At the r²SCAN level, Zr3CBi (Cmcm, orthorhombic) shows a distance between the nearest zirconium and carbon atoms of 2.33 Å and a distance between the nearest zirconium and bismuth atoms of 3.01 Å.

According to r2SCAN+rVV10, Ag2EuSrSb2 (P-3m1, trigonal) has a distance between the nearest silver and antimony atoms of 2.74 Å, a distance between the nearest europium and silver atoms of 3.39 Å and a distance between the nearest strontium and antimony atoms of 3.48 Å.

According to r²SCAN, Zr3Pd3Sb4 (I-43d) has a distance between the nearest palladium and antimony atoms of 2.66 Å and a distance between the nearest zirconium and palladium atoms of 2.88 Å.

According to r2SCAN+rVV10, C14H16 (P-1, triclinic) has a distance between the nearest carbon and hydrogen atoms of 1.08 Å and a closest C–C contact distance of 1.34 Å.

At the r²SCAN level, NpPdBaO6 (P-31c, trigonal) shows a distance between the nearest palladium and oxygen atoms of 2.01 Å, a distance between the nearest neptunium and oxygen atoms of 2.07 Å and a distance between the nearest barium and oxygen atoms of 2.68 Å.

According to r²SCAN, Ho2DyCeN4 (P2/m, monoclinic) has a distance between the nearest holmium and nitrogen atoms of 2.44 Å, a distance between the nearest cerium and nitrogen atoms of 2.46 Å and a distance between the nearest dysprosium and nitrogen atoms of 2.46 Å.

According to r²SCAN, Mn4Cr5 (I4/mmm, tetragonal) has a distance between the nearest chromium and manganese atoms of 2.61 Å and a closest Cr–Cr contact distance of 2.63 Å.

According to r²SCAN, AlRuNiFe (F-43m, cubic) has a distance between the nearest iron and nickel atoms of 2.53 Å, a distance between the nearest iron and ruthenium atoms of 2.53 Å and a distance between the nearest nickel and aluminum atoms of 2.53 Å.